SnGeSeTe in Pm, sheet, number of layers: 1 | HSE06@PBE (remark: doubtful) | valence band maximum below the vacuum level 4.26 eV
rutile-type ZrO2 in P42/mnm, (001) surface, 8.1 Å film | HSE06@PBE | valence band maximum below the vacuum level 6.39 eV
(001) B1 ScN surface, thickness t = 11.3 Å | PW91 | valence band maximum below the vacuum level 3.31 eV
Ge2SiC in P3m1, (11-20) surface, 3.6 Å film | PBE | valence band maximum below the vacuum level 4.40 eV
TiSnS4, sheet | HSE06 | valence band maximum below the vacuum level 7.01 eV
GeSiN2O in P21, (001) surface, 19.3 Å film | revPBE | valence band maximum below the vacuum level 6.19 eV
(110) beta-HgS surface in F-43m, thickness t = 4.2 Å | PBE | valence band maximum below the vacuum level 5.53 eV; vs experimental value: HgS (phase not stated): ionisation energy 5.9 eV (photoelectric threshold)
SnGeSe4 in P2/m, sheet, 2 ML | r2SCAN+rVV10 | valence band maximum below the vacuum level 6.07 eV
BiSb3Se2Te4 in Cm, (010) surface, 8.4 Å film | revPBE | valence band maximum below the vacuum level 4.75 eV
(110) CdO surface in F-43m, thickness t = 10.9 Å | PBE | valence band maximum below the vacuum level 5.68 eV
CdSrBr4, sheet | HSE06 | valence band maximum below the vacuum level 8.20 eV
(010) Ge2STe surface in Cm, thickness t = 8.0 Å | LDA | valence band maximum below the vacuum level 5.03 eV
(11-20) BeGeAs2 surface in R3m, thickness t = 7.6 Å | r2SCAN | valence band maximum below the vacuum level 5.19 eV
MoWSe4 in Pmma, sheet, 2 ML | PBE0@PBE | valence band maximum below the vacuum level 5.56 eV
moganite (SiO2), (001) face, thickness t = 13.7 Å | PBEsol | valence band maximum below the vacuum level 6.75 eV; vs experimental value: SiO2 (amorphous): ionisation energy 9.4 eV
ScSbTe3 in P2/m, sheet, 3 ML | PBE+D3(BJ) | valence band maximum below the vacuum level 5.14 eV
(110) B1 AgCl surface, thickness t = 9.6 Å | HSE06 | valence band maximum below the vacuum level 6.44 eV; vs experimental value: AgCl (Fm-3m): ionisation energy 7.55 eV (UPS)
(11-20) GaAl3As3Bi surface in R3m, thickness t = 10.3 Å | PBEsol | valence band maximum below the vacuum level 4.71 eV
diamond-cubic Ge in Fd-3m, (001) surface, 7.1 Å film, hydrogen-capped | PBE+D3(BJ) | valence band maximum below the vacuum level 4.94 eV
(110) SnSiO4 surface in C2221, thickness t = 15.3 Å | HSE06 | valence band maximum below the vacuum level 9.56 eV
WSSe, neutral vacancy on the S sublattice in a sheet, 36 atoms per supercell | PBE (remark: doubtful) | valence band maximum below the vacuum level 5.68 eV
(11-20) GaAlO3 surface in R3c, thickness t = 4.9 Å | PBEsol | valence band maximum below the vacuum level 6.85 eV
GaAlSbBi in R3m, (11-20) surface, 4.5 Å film | PBE | valence band maximum below the vacuum level 4.72 eV
(0001) β-Si3N4 surface in P63/m, thickness t = 4.4 Å | HSE06 | valence band maximum below the vacuum level 6.64 eV